Calculated properties

SiO2 with an amorphous structure, one CO2 molecule, lowest-energy solute site in one amorphous cell, centred 3.09 Å from the nearest atom of the solute-free host, minimum solute–host separation r(C–O) = 3.06 Å | rev-vdW-DF2 on r2SCAN+rVV10 geometries (remark: not checked against measurements; a learned potential made the glass) | solution energy (from the free gas, negative if bound) -0.43 eV
excess Sb atom in non-crystalline SiO2, charge 0 e, most stable site in each amorphous cell, cell-averaged | DD-PBE0 on r2SCAN geometries (remark: not checked against measurements; a learned potential made the glass) | solution energy (against a free Sb atom) 0.29 eV
tetragonal copper dialuminide (CuAl2) [No. 140], bound I–vacancy pair, with the vacancy on the Cu site,, I coordinated by 3 Cu and 10 Al, one Al displaced from its site onto the Cu sublattice, vacancy formation energy included, I referenced to I2 gas and removed Cu to elemental Cu | RPBE on rescaled r2SCAN geometries (remark: not checked against measurements) | solution energy (without zero-point energy) 3.15 eV | solution energy (with zero-point energy from r2SCAN) 3.16 eV
OSG network (SiCOH) of composition Si30C10O55H30 with a third as many CH3 groups as silicon atoms, one HF molecule, lowest-energy solute site in one amorphous cell, centred 2.27 Å from the nearest atom of the solute-free host, minimum solute–host separation r(H–O) = 1.67 Å | r2SCAN+rVV10 (remark: not checked against measurements; the glass is a bond-switching model) | solution energy (from the free gas, negative if bound) -0.53 eV | zero-point correction to the solution energy 0.08 eV
tetragonal titanium trialuminide (TiAl3) [No. 139], aluminum-site lithium (Li_Al), most favorable crystallographically distinct site, rich conditions limited only by the pure elements or spontaneous vacancies, no other intermetallics or compounds included | PBEsol on r2SCAN geometries (remark: not checked against measurements) | solution energy (Ti-rich, Li from bulk Li) 0.64 eV | solution energy (Al-rich, Li from bulk Li) 1.18 eV
CoSi2 [Fm-3m], Au on Si's site | PBEsol on r2SCAN geometries (remark: not checked against measurements) | solution energy (against bulk Au and bulk Si) 2.30 eV
NiAl [Pm-3m], interstitial O, most stable site, O taken from H2O with release of H2 | PBEsol on rescaled r2SCAN geometries (remark: not checked against measurements) | solution energy (without zero-point energy) 2.01 eV | solution energy (with zero-point energy from r2SCAN) 1.80 eV
hexagonal titanium diboride (TiB2) [No. 191], boron-site silver (Ag_B) | DFT (r2SCAN) (remark: not checked against measurements; may not be converged with the cell's size) | solution energy (against bulk Ag and bulk B) 7.47 eV
trigonal ditantalum nitride (Ta2N) [No. 162], bound Cl–vacancy pair, with the vacancy on the N site,, energetically preferred N site, Cl adjacent to 6 Ta, includes forming the vacancy, Cl2 gas as the chlorine source, removed atom going to pure nitrogen | PBEsol on rescaled r2SCAN geometries (remark: not checked against measurements) | solution energy (without zero-point energy) 5.98 eV | solution energy (with zero-point energy from r2SCAN) 6.03 eV
excess Li atom in non-crystalline TaN, initially placed in the largest voids and relaxed, averaged over sites | DFT (r2SCAN) (remark: not checked against measurements; a learned potential made the glass; the glass settled further at some sites) | solution energy (against bulk Li) -0.72 eV
Co [P63/mmc], interstitial N, ferromagnetic, most stable site, N next to 6 Co, N taken from N2 gas | RPBE (remark: this method missed its lab check on heats of solution) | solution energy (without zero-point energy) 0.88 eV | solution energy (with zero-point energy) 0.91 eV
cubic ruthenium aluminide (RuAl) [No. 221], bound C–vacancy pair, with the vacancy on the Ru site,, C neighbouring 2 Al and 3 Ru, vacancy creation included, C from CH4 precursor giving off H2, Ru removed to its elemental phase | DFT (r2SCAN) (remark: not checked against measurements; a site further from the vacancy may bind it more) | solution energy (without zero-point energy) 4.30 eV | solution energy (with zero-point energy) 3.76 eV
hydrogenated amorphous carbon (a-C:H) with 36% H (modelled as C96H54), one H2O molecule, at one cell's lowest site, centred 2.59 Å from the nearest atom of the undisturbed glass, closest contact H to H 2.25 Å | r2SCAN+rVV10 (remark: not checked against measurements; the glass is a bond-switching model; for the intact gas, which may also react with the glass) | solution energy (from the free gas, negative if bound) -0.55 eV | zero-point correction to the solution energy 0.05 eV
TaC [Fm-3m], N trapped at a vacancy of Ta, N next to 5 Ta, host C displaced off the lattice sites, including the vacancy's formation, N taken from N2 gas, removed Ta referred to the pure element | RPBE on rescaled r2SCAN geometries (remark: not checked against measurements) | solution energy (without zero-point energy) 4.75 eV | solution energy (with zero-point energy from r2SCAN) 4.76 eV
MoN [Pnma], interstitial W | RPBE on r2SCAN geometries (remark: not checked against measurements; the perfect host can distort, which makes this less sure; it pushes an atom of Mo off its site) | solution energy (against bulk W) 8.21 eV
a-SiO2 (1 OH : 6 Si) with a single In interstitial, charge 0 e, most stable site in each amorphous cell, cell-averaged | DD-PBE0 on r2SCAN geometries (remark: not checked against measurements; the glass is a bond-switching model) | solution energy (against a free In atom) -0.07 eV
orthorhombic titanium disilicide (TiSi2) [No. 70], interstitial iron (Fe_i) | DFT (r2SCAN) (remark: not checked against measurements) | solution energy (against bulk Fe) 1.74 eV
cubic trinickel aluminide (Ni3Al) [No. 221], interstitial boron (B_i), most favorable B site, 6-fold coordinated by Ni, μ_B = μ(α-rhombohedral B) | DFT (r2SCAN) (remark: not checked against measurements; run without spin, though r2SCAN would give the crystal moments) | solution energy (without zero-point energy) -0.86 eV
cubic niobium metal (Nb) [No. 229], bound vacancy–oxygen pair, O neighboring 5 Nb, incl. vacancy formation, μ_O from O2(g) | DFT (r2SCAN) (remark: not checked against measurements) | solution energy (without zero-point energy) -2.24 eV | solution energy (with zero-point energy) -2.21 eV
methylated silica glass (SiCOH) with three Si atoms for every two methyl groups (simulation cell Si27C18O45H54), one Kr atom, lowest-energy solute site in one amorphous cell, centred 3.12 Å from the nearest atom of the solute-free host, minimum solute–host separation r(Kr–H) = 3.15 Å | PBE0-D3(BJ) on r2SCAN+rVV10 geometries (remark: not checked against measurements; the glass is a bond-switching model) | solution energy (from the free gas, negative if bound) -0.25 eV
an extra Cu atom in amorphous Zr61Ni39, relaxed from the largest voids, mean over sites | RPBE on r2SCAN geometries (remark: not checked against measurements; a learned potential made the glass) | solution energy (against bulk Cu) 0.14 eV
an extra Mg atom in amorphous SiOₓ with x = 1.5, charge 0, mean over cells' lowest sites | DD-PBE0 on r2SCAN geometries (remark: not checked against measurements; the glass is a bond-switching model; the glass settled further in some cells) | solution energy (against a free Mg atom) -0.40 eV
HfSiO4 with an amorphous structure, one triplet O2 molecule, lowest-energy site in one cell, centered 3.04 Å from the nearest atom of the pristine glass, shortest O–O contact 2.94 Å | PBE0-D3(BJ) on r2SCAN+rVV10 geometries (remark: not checked against measurements; a learned potential made the glass; the search can miss sites where the gas takes an electron or reacts) | solution energy (from the free gas, negative if bound) -0.25 eV
an extra Al atom in porous organosilicate glass (SiCOH) with two methyl groups to three Si, charge +2, Fermi level at mid-gap, mean over cells' lowest sites | HSE06 on r2SCAN geometries (remark: not checked against measurements; the glass is a bond-switching model) | solution energy (against a free Al atom) -0.35 eV